Simulation summary

- Rb5KBr6 (space group C2/m, no. 12): r2SCAN+rVV10 valence-band separation Ev1 − Ev2 0.00 eV
- AgZrVO5 (space group C2/c, no. 15): r2SCAN shifted to the HSE06 gap n∞ 2.09, electronic dielectric constant 4.37, n(589 nm) 2.17, birefringence Δn at long wavelengths 0.100, birefringence at a wavelength of 589 nm 0.119, Abbe number Vd 19